Calculated properties

formula	symmetry	case	theory	remark	result
Rb4Fe2S5	P-1, No. 2	neutral Fe-site vacancy (VFe) (site 2 of 2), 44-atom simulation cell	PBEsol+DMFT	not the ground state	largest long-lived d-shell local moment in the paramagnetic state 2.882 μB; largest instantaneous d-shell moment m_inst 3.071 μB
(1 0 0)-oriented LaAg2Sn2 surface	I4/mmm, No. 139	6.8 Å thick	HSE06 hybrid DFT	doubtful	DOS within ~0.2 eV of EF 0.379 states/eV per atom
La2CrIr3P4	P-4m2	neutral La vacancy, 30-atom cell	vdW-DF2	not the ground state	DOS within ~0.4 eV of EF 0.462 states/eV per atom; spin polarization ratio near the Fermi energy -0.82 %; maximum spin magnetic moment on a single atom 2.803 μB
(0 0 1)-oriented LaPtGe2 surface	Cmcm, No. 63	8.8 Å thick	HSE06 hybrid DFT	-	DOS within ~0.2 eV of EF 0.332 states/eV per atom
Li4SrBi2	R-3m	(11-20) surface, 11.9 Å film	HSE06 hybrid DFT	-	mean NN distance 2.851 angstrom; slab thickness between the outermost nuclei 9.661 angstrom; closest atom–atom distance 2.658 angstrom
(1 1 0)-oriented MoIr5 surface	C2/m, No. 12	10.4 Å thick	MS-PBEl	-	WF 5.3 eV
Mo3InS3	P63/m	-	GGA-PBEsol	-	theoretical VBM–CBM gap 0.0 eV
Ca2Ru3CoGe4	P-4m2, No. 115	Os substitutional on Ru (OsRu) (site 1 of 3), 1 in every 9 substituted	GGA-PBEsol	doubtful: it relaxed to a cell whose proportions differ from the given one's by over 8%	DOS within ~0.4 eV of EF 0.595 states/eV per atom
(0 1 0)-oriented HgZnSSe surface	Pm, No. 6	10.1 Å thick	GGA-PBEsol	-	ionisation energy 5.6 eV
ScZnGaO4	Imma	Mg substituting for Ga, 1 in 4	HSE06 hybrid DFT	doubtful: it includes the strain energy of another functional's geometry	substitution energy 1.4 eV
LiNbTe2	P6_3/mmc, No. 194	Zr substitutional on Nb (ZrNb), 1 in every 8 substituted	r2SCAN meta-GGA	-	cell parameter a 3.822 angstrom; unit cell dimension c 14.68 angstrom; mean distance between the dopant and its 6 nearest neighbours 2.878 angstrom; volume change per atom 1.058 %
ScIrCoB2	I-4m2	neutral Sc vacancy, 25-atom cell, from the pure elements	AM05	doubtful: it includes the strain energy of another functional's geometry	formation energy E_f 4.7 eV
CuF3	-	neutral F-site vacancy (VF) in a sheet, 32-atom simulation cell	r2SCAN+D3(BJ)-ATM	doubtful	ionisation energy 9.1 eV
(1 0 0)-oriented Ti2WSi2 surface	P4/mbm, No. 127	9.7 Å thick	r2SCAN meta-GGA	-	γ_surf 2.8 J/m2
LaFeAl2O6	R3, No. 146	neutral Al-site vacancy (VAl) (site 2 of 2), 40-atom simulation cell	r2SCAN+rVV10	not the ground state	theoretical max. energy gap near EF 0.645 eV; theoretical HOMO-LUMO gap 0.645 eV
Bi2In2Sb2Te9	-	Sn substitutional on Bi (SnBi) in a sheet, 1 in every 4 substituted	HSE06 hybrid DFT	doubtful: it includes the strain energy of another functional's geometry	substitution energy 0.3 eV
(11-20)-oriented HgPbO3 surface	R-3, No. 148	5.8 Å thick	r2SCAN meta-GGA	-	mean NN distance 2.052 angstrom; slab thickness between the outermost nuclei 5.213 angstrom; closest atom–atom distance 1.996 angstrom
W3Se2Te4	P-6m2, No. 187	Br substitutional on Se (BrSe), 1 in every 8 substituted	rVV10	doubtful	total magnetic moment per cell 0.115 μB; maximum spin magnetic moment on a single atom 0.032 μB
Ti6CoGa2	P-62m, No. 189	-	GGA-PBEsol	-	ΔEf -0.4 eV atom⁻¹
Ti6CoS2	P-62m, No. 189	-	r2SCAN meta-GGA	without LO-TO splitting	ω_max(Γ) 352 cm^-1
Cu2ZrSTe2	P-1, No. 2	neutral antisite Zr on the Cu sublattice (ZrCu) (next to 1 Cu, 2 S, 2 Te and 2 Zr), relative to the pure elements, supercell of 24 atoms	r2SCAN+D3(BJ)	doubtful: it includes the strain energy of another functional's geometry	formation energy E_f -0.3 eV
TlInCl6	C2, No. 5	-	PET-OMat-S+D3(BJ) (machine-learned potential)	-	bulk modulus K 14 GPa
Y2Cr2CSi2	C2/m	neutral Cr-on-Y antisite, 28-atom cell	SCAN+rVV10	doubtful: the cells may be in different spin or electronic states, so their differences needn't come from the stated change	DOS within ~0.4 eV of EF 0.443 states/eV per atom
In2GaSb3	C2/m, No. 12	-	r2SCAN+D4+SOC	-	theoretical VBM–CBM gap 0.0 eV
(1 0 0)-oriented Mg2Cd3STe4 surface	Imm2, No. 44	4.5 Å thick	PBEsol+D3(BJ)	-	ionisation energy 5.8 eV
NbNi2Sn	-	(110)-oriented film, ca. 11 Å thick, outermost tin exchanged for aluminum	HSE06 hybrid DFT	-	WF 4.4 eV
CsCdVCl6	P312, No. 149	neutral Xe interstitial (Xe_i), 27-atom simulation cell	r2SCAN meta-GGA	-	total magnetic moment per cell 6 μB; maximum spin magnetic moment on a single atom 1.812 μB
Co3Zn	P4/mmm, No. 123	-	r2SCAN meta-GGA	-	magnetization M 1.3 μB per atom
Ba2LaTaO6	R-3, No. 148	Sc substitutional on Ba (ScBa), 1 in every 8 substituted	DSH	-	theoretical max. energy gap near EF 4.117 eV; theoretical HOMO-LUMO gap 2.040 eV; total magnetic moment per cell 1 μB; maximum spin magnetic moment on a single atom 0.342 μB
(1 1 0)-oriented Mo2RuCu surface	P4mm, No. 99	9.0 Å thick	HSE06 hybrid DFT	-	DOS within ~0.2 eV of EF 0.659 states/eV per atom
Cu3SbS4	Pmn21	Ge substituting for Sb, 1 in 4	r2SCAN+SOC	-	DOS within ~0.4 eV of EF 0.292 states/eV per atom
RuAl2	I4/mmm, No. 139	Pb substitutional on Ru (PbRu), with 11.1% lead	GGA-PBEsol	-	theoretical HOMO-LUMO gap 0.000 eV